formula & space group & system & theory & remark & result \\
\hline
(110)-oriented monoclinic sodium antimony disulfide surface & C2/c & top layer Na, then S, from the bulk band edges & DFT (r2SCAN) & - & ionization potential 4.17 eV \\
Bi$_{2}$ZnZrO$_{6}$ & R3 & $\mathrm{Bi_{Zn}}$ center & r²SCAN with HSE06 band edges & further charges may be stable & charge-state transition level (+1/-1) referenced to the VBM 3.16 eV; charge-state transition level (+1/-1) under the CBM 1.10 eV \\